DFT results

With harmonic transition-state theory on rev-vdW-DF2, we obtain for the reaction CO2* → CO* + O* on Mo(110) precovered with 5.3 C per nm² (1.12 nm² cell) (remark: this method missed its lab check on clean surfaces' barriers; the surface itself rearranges; the layer has a lower arrangement that the search missed) a log10 of the forward rate constant in s⁻¹ (200 °C) of 7.9, a log10 of the forward rate constant in s⁻¹ (300 °C) of 8.8 and a log10 of the forward rate constant in s⁻¹ (400 °C) of 9.5.
Calculations on the reaction Hf-N-H* + AlMe3 → Hf-N-AlMe2* + CH4 (next cycle's ligand exchange; following N-H* + HfCl4 → N-HfCl3* + HCl and then N-HfCl3* + NH3 → N-HfCl2(NH2)* + HCl and then N-HfCl2(NH2)* + NH3 → N-HfCl(NH2)2* + HCl and then N-HfCl(NH2)2* + NH3 → N-Hf(NH2)3* + HCl; the grafted Hf is bonded to one N and two NH2 of the surface) on β-Si3N4(0001) terminated with 6.0 NH2 and 6.0 NH groups per nm² (periodic surface cell, 1.50 nm²) with rev-vdW-DF2//r2SCAN+rVV10 (remark: r2SCAN+rVV10 missed its lab check on barriers) yield an activation barrier (from the adsorbed state) of 1.26 eV, a transition-state energy (relative to the separated reactants) of -0.42 eV and a reverse barrier (from the adsorbed products) of 1.85 eV.
With r2SCAN+rVV10, we obtain for trimethyl(pyrrolidino)silane adsorbed on TiN(111), with a full layer of O in the places of the next N, and H on one O in three (molecular adsorption, coverage 1.08 nm⁻²) (remark: an idealized termination; at best metastable, as a reacted form is lower in r2SCAN+rVV10) a net Bader charge on the adsorbate of 0.04 e and a work function change on adsorption of 0.01 eV.
With r²SCAN, we obtain for an extra Ru atom in amorphous phosphosilicate with eight Si per P (ensemble mean over amorphous models, lowest-energy site in each) (remark: not checked against measurements; the glass is a bond-switching model) a transition level above valence band (+2/+1) of 1.69 eV, a transition level above valence band (+1/0) of 2.89 eV and a transition level above valence band (0/-1) of 4.05 eV.
With r²SCAN, we obtain for an O atom (bonded to 4 In; 2.65 Å from the defect) at an O vacancy holding two H (charge 0; as two H on metals; the missing O was bonded to 4 In; nearest metals In at 2.1 Å, In at 2.2 Å, In at 2.3 Å, In at 2.3 Å and In at 3.4 Å) in amorphous In-Ga-Zn oxide (In:Ga:Zn = 10:1:1) (remark: such values missed their lab check; a learned potential made the glass) a quadrupole coupling C_Q of ¹⁷O of -1.55 MHz and a field-gradient asymmetry η of 0.73.
With rev-vdW-DF2, we obtain for N-terminated ε-TaN(10-11) with one Ta atom 0.6 Å below the surface replaced by P (relaxed P position: off-site) a height of P above the clean surface's top atoms of 0.92 Å, a displacement of P from the lattice site of 2.33 Å, a distance from P to the nearest N of 1.68 Å, a Bader charge of P of 0.36 e and a largest displacement of a host atom of 0.20 Å.
Calculations on the gas-phase reaction AlMe2Cl(SMe2) → AlMe2Cl + Me2S with ωB97M(2)//PBE0-D3(BJ) (remark: this method missed its lab check) yield a bond dissociation enthalpy at 298 K of 86.7 kJ/mol.
Calculations on a Zn atom (neighbours O at 1.85, 1.97 and 1.99 Å; nearest metal Zn at 2.85 Å; 2.02 Å from the defect) at an O vacancy (charge +1; the missing O was bonded to 2 In and 2 Zn; nearest metals In at 1.8 Å, Zn at 2.0 Å, In at 2.6 Å, Zn at 3.0 Å and Zn at 3.0 Å) in amorphous oxide of In and Zn in the atomic ratio 1:2 with r²SCAN (remark: a learned potential made the glass; this form is never the stable one in HSE06) yield a net s spin on the atom (in its PAW sphere) of 0.020 electrons, a net p spin on the atom (in its PAW sphere) of 0.030 electrons and a net d spin on the atom (in its PAW sphere) of 0.013 electrons.
With r2SCAN+rVV10, we obtain for a surface Rh atom (bonded to H and 9 Rh; level with the adsorbate-free surface's top heavy atom; one of 2 alike) beside reacted AlHMe2 (split into C2H6Al (on Rh) and H (on Rh)) on bare Rh(111) (coverage 1.01 per nm²) (remark: other products may be lower) a bond length Rh-H of 1.88 Å, a shortest bond length Rh-Rh of 2.64 Å and a longest bond length Rh-Rh of 2.74 Å.
With r2SCAN+rVV10 on rev-vdW-DF2 geometries, we obtain for an ordered monolayer of the carboxylic acid C7H6O2 (R-COOH → RCOO* + H*, R = phenyl, H* on a surface anion) on unmodified ZrO2(-111) in the monoclinic phase (remark: this kind of calculation missed its lab check) a packing density with the lowest energy per molecule (out of 2.25 and 4.51) of 2.25 molecules/nm².
With TASK on r2SCAN+rVV10 geometries, we obtain for hexagonal 2H-WS2 (P63/mmc) with W sites 2% occupied by Ta (3.7×10²⁰ dopants/cm³) (layered bulk, neutral dopants in a periodic supercell, undoped r2SCAN+rVV10 lattice parameters, without SOC) (remark: the same calculation in HSE06 missed its lab check) an optical effective mass (undoped host with as many holes in rigid bands) of 0.686 m_e and a unscreened plasma energy (undoped host with as many holes in rigid bands) of 0.860 eV.
With r2SCAN on r2SCAN+rVV10 geometries, we obtain for a surface Al atom (bonded to 3 O, and to F of the adsorbate; 2.8 Å below the adsorbate-free surface's top heavy atom) beside reacted XeF2 (split into Xe (with no bond to the surface) and 2 × F (on Al)) on amorphous Al2O3 surface with F at an areal density of 7.2 atoms/nm² (surface coverage 0.90 nm⁻²) (remark: one small patch, and a learned potential made the glass; the surface is metastable, as it has a lower form; other products may be lower) a Bader charge of Al (ground state) of 2.49 e and a Bader charge of Al (with the core hole, counting its charge) of 2.97 e.
With optB88-vdW//rev-vdW-DF2, we obtain for the surface reaction Al(CH3CH(CH2)CH3)3Cl(ads) → Al(CH3CH(CH2)CH3)3(ads) + Cl(ads) on NiAl(110) with mixed Al/Ni termination (remark: the same calculation in rev-vdW-DF2 missed its lab check) an activation barrier from the adsorbed reactant of 0.46 eV.
Calculations on a Zn atom (neighbours O at 1.87, 1.99, 2.02 and 2.03 Å; nearest metal Zn at 2.95 Å; 4.84 Å from the defect) at an O vacancy holding one H (charge 0; as H on metal; the missing O was bonded to 2 Ga and 1 Zn; nearest metals In at 1.9 Å, Zn at 2.2 Å, Ga at 2.7 Å, In at 3.0 Å and Ga at 3.1 Å) in amorphous indium gallium zinc oxide with an atomic ratio of In:Ga:Zn = 1:1:2 with HSE06 on r2SCAN geometries (remark: not checked against measurements; a learned potential made the glass; it may ionize in a larger cell; the isotropic part lacks core polarization; this form is never the stable one in HSE06) yield an isotropic ⁶⁷Zn hyperfine coupling of 15.3 MHz, a principal ⁶⁷Zn hyperfine value (smallest in size) of 14.1 MHz, a principal ⁶⁷Zn hyperfine value (middle in size) of 14.6 MHz and a principal ⁶⁷Zn hyperfine value (largest in size) of 17.3 MHz.
Calculations on Ir(CH3C(CH2)CH3)F5 adsorbed on Al/Ir-terminated IrAl(110) with rev-vdW-DF2 yield a shortest bond from adsorbate F to surface Al of 1.79 Å, a longest Ir-C bond length within the adsorbate of 2.24 Å, a longest C-C bond length within the adsorbate of 1.50 Å and a longest Ir-F bond length within the adsorbate of 2.29 Å.
Calculations on the AbbA BcA stacking configuration of the parallel CdBr2-on-InSe bilayer (anion positions in capital letters, lowest plane first, strained to remove the lattice mismatch) with HSE06 on r2SCAN+rVV10 geometries (remark: not checked against measurements) yield a valence band maximum relative to the vacuum above (at 0.26 of the way from Γ to K) of -6.411 eV, a share of the valence band maximum on layer 1 from the bottom of 96 %, a share of the valence band maximum on layer 2 from the bottom of 4 %, a conduction band minimum relative to the vacuum above (at Γ) of -4.037 eV, a share of the conduction band minimum on layer 1 from the bottom of 82 % and a share of the conduction band minimum on layer 2 from the bottom of 18 %.